Compound  Symmetry  Case  Method  Remark  Result
LaYSc2O6  P4/mmm  -  DFT-HSE06  -  theoretical E_gap 3.96 eV
monoclinic Nb2BiS6  No. 12  -  DFT-PBEsol  -  average volume per atom 22.7 Å³ per atom
tetragonal Zr8Rh2FeNi  No. 90  ε_biax = -2.25% in the (001) plane  DFT-r2SCAN  -  unit-cell parameter a 6.274 Å; unit cell dimension c 11.44 Å; ρ_calc 7.743 g/cm^3; average nearest-neighbour interatomic distance 2.715 Å; shortest Rh–X distance (X in the first shell) 2.707 Å; maximum first-shell Rh–neighbour separation r_max 2.940 Å
monoclinic La5ScSb6  No. 12  -  DFT-r2SCAN  -  formation energy per atom -1.43 eV atom⁻¹
monoclinic Na5HF4  No. 12  -  DFT-HSE06  -  unit-cell parameter a 10.95 Å; b-axis length 3.302 Å; unit cell dimension c 8.088 Å; ρ_calc 2.505 g/cm^3; average nearest-neighbour interatomic distance 2.320 Å; β (conventional cell) 119.5 °
Ti2NbMoCo4Al4  Cm  -  DFT-r2SCAN  -  ρ_calc 6.445 g/cm^3; average nearest-neighbour interatomic distance 2.474 Å; unit-cell parameter a 5.822 Å; b-axis length 8.501 Å; unit cell dimension c 6.702 Å; β (conventional cell) 102.5 °
tetragonal VPd2Ge  No. 139  -  DFT-PBEsol  not the ground state  average volume per atom 14.1 Å³ per atom
rhombohedral PdPt3Se8  No. 148  ε_biax = +2.4% in the (0001) plane  DFT-r2SCAN  -  DOS within ~0.4 eV of EF 0.632 states/eV per atom; total energy per atom referenced to zero strain 9.663 meV per atom; average in-plane stress (tensile positive) 3.078 GPa
monoclinic Cu4CdAl  No. 12  -  PBEsol+D3(BJ)  doubtful: it includes the strain energy of another functional's geometry  formation energy per atom -0.05 eV atom⁻¹
SbS2  C2/m  +3% biaxial strain in the (001) plane, other dimensions held  r2SCAN+D3(BJ)  -  average nearest-neighbour interatomic distance 2.330 Å; shortest S–X distance (X in the first shell) 2.066 Å; maximum first-shell S–neighbour separation r_max 2.782 Å
cubic UAl3  No. 221  +2.25% uniaxial deformation along [001]  HSEsol  not the ground state  total magnetic moment per atom 0.64 μ_B/atom
tetragonal RbMnSb  No. 129  -  WC  not the ground state  theoretical E_gap 0.00 eV